First-principles data

harmonic transition-state theory on rev-vdW-DF2 predicts that the surface step Al(Me-amd)(C2H5)2(ads) → Al(Me-amd)(C2H5)(ads) + C2H5(ads) on the Al/Rh termination of RhAl(110) (Me-amd: N,N'-dimethylacetamidinate) (remark: this method missed its lab check on barriers) has a log10 of the rate constant of the forward reaction in s⁻¹ at 200 °C of 11.1, a log10 of the rate constant of the forward reaction in s⁻¹ at 300 °C of 11.4, a log10 of the rate constant of the forward reaction in s⁻¹ at 400 °C of 11.7, a log10 of the reverse rate constant in s⁻¹ at 300 °C, per site at unit coverages of 7.1 and a log₁₀ of the surface reaction probability per collision from the gas phase at 300 °C of 0.0.

rev-vdW-DF2 predicts that the reaction HCOOH* → COOH* + H* on Co(0001) (remark: not checked against measurements) has a reaction energy for separately adsorbed reactants and products of -0.44 eV.

r2SCAN+rVV10 gives the reaction [C4H9S]* + MoO2Cl2 → Cl* + [C4H9S]MoO2Cl at a full inhibitor layer of butanethiol (bound by BuSH + OH* → C4H9S* + H2O; 3.3 per nm²) on amorphous HfO2 with 6.7 OH per nm² (1.19 nm² cell) (remark: not checked against measurements; in the adsorbed product the ligand only bridges to the surface; one patch of a glass that a learned potential made) an energy of the adsorbed products relative to the separated reactants of -0.76 eV.

r2SCAN on HSE06 geometries predicts that Cl on O's site in monoclinic ZrO2 [P21/c] (charge 0, spin 1/2, on the O site with 3 Zr at a mean 2.09 Å, about C1 symmetry, nucleus: Zr with 7 O at 2.03 to 2.32 Å, 4.02 Å from the atom with the most spin) (remark: not checked against measurements) has a ⁹¹Zr nuclear quadrupole coupling constant (NQCC) of -26.8 MHz.

DFT (PBEsol) predicts that Ba-doped polar orthorhombic Hf0.5Zr0.5O2 (Pca2₁) with Ba on 6.25% of cation sites and charge-compensating vacancies on 3.12% of O sites ((001) film at -2% biaxial strain, one quasi-random Hf15Zr15Ba2O62 cell, single domain, axis 1 the long one and 3 along the polarization as counted from fluorite) (remark: not checked against measurements; functionals disagree widely) has an e33 of -1.01 C/m².

DLPNO-CCSD(T)/CBS//B3LYP-D4 plus ωB97M-V/SMD solvation predicts that the splitting of Si(OH)2F-OH at its Si-O bond by HF with water as the solvent (3 further explicit waters, etchant at 1 mol/L, associative path) (remark: this method missed its lab check) has a G(reactant complex) − G(separated reactants) at 25 °C of 20.6 kJ/mol, a first transition-state Gibbs energy referenced to infinitely separated reactants (silicon–fluorine bond formation and 2 hydrogen transfers, 25 °C) of 48.9 kJ/mol, a G_rel of the 1st intermediate (adduct, T = 25 °C, referenced to separated reactants) of 28.9 kJ/mol, a ΔG of the second intermediate vs. separated reactants (adduct, 25 °C) of 13.7 kJ/mol, a relative Gibbs energy of TS3 (Si-O scission, 25 °C, separated reactants = 0) of 17.0 kJ/mol and a free energy of the product complex with respect to the isolated reactants at 25 °C of -1.7 kJ/mol.

HSE06 on r2SCAN+rVV10 geometries predicts that La,Mo-codoped polar orthorhombic HfO2 (Pca2₁) with 6.25% La and 3.12% Mo on the cation sites (stress-free, one quasi-random Hf29La2MoO64 cell, lowest unconstrained path found for polarization reversal in 32 formula units) has a calculated bandgap energy (at the transition state) of 3.42 eV.

r2SCAN+rVV10 predicts that zinc blende Zn0.67Mg0.33O with Sr on 8.33% of the cation sites (stress-free, one quasi-random Zn28Mg16Sr4O48 cell) has a V per cation of 24.54 Å^3.

DFT (r2SCAN) predicts that Sb on Se's site at the coherent twin boundary on (111) in ZnSe (zinc(II) selenide) [F-43m] (a rotation twin, charge -1) (remark: not checked against measurements) has a dopant segregation energy at the site closest to the fault plane, taken from the side of the polar fault with the lower dopant energy, negative values meaning segregation is favored of 0.008 eV and a dopant segregation energy at the most favorable site near the fault, taken from the side of the polar fault with the lower dopant energy, negative values meaning segregation is favored of 0.005 eV.

rev-vdW-DF2 predicts that the band of the Si-Sn stretch of SnH3 bonded to Si (mixed with the motion of the slab's own bonds; one mode per cell) at the reacting site after the step SnH4(g) → SnH3* + H* (at the two atoms of one dimer (bare Si and bare Si)) on adsorbate-free Si(001)-(2x1) (2.4 nm² cell) (remark: the product may have lower forms; less sure, as it couples to atoms that were held) has an ω_harm of 367 1/cm.

RPBE gives Zn migration by the vacancy mechanism in α-Ti [P63/mmc] (path: the lowest for long-range travel within one plane, on Ti's site, paired with a vacancy of Ti) an activation barrier for hopping of 0.72 eV.

harmonic transition-state theory on RPBE//rev-vdW-DF2 predicts that the reaction Ru(CH2CHCHCH2)(PhEt)* → Ru(CH2CHCHCH2)* + PhEt* on Ru(0001) precovered with 10.1 H per nm² (1.59 nm² cell, PhEt: ethylbenzene) (remark: the barrier may be far too high, as the path may not begin at the reactant's lowest pose; the search may have missed a lower arrangement of the layer; may be too fast, as any rise to the separated fragments isn't counted) has a log10 of the rate constant of the forward reaction in s⁻¹ at 200 °C of 6.9, a log10 of the rate constant of the forward reaction in s⁻¹ at 300 °C of 8.0, a log10 of the rate constant of the forward reaction in s⁻¹ at 400 °C of 8.8 and a log10 of the unblocked reaction probability per gas-surface encounter at 300 °C (no blocking by the layer) of -10.6.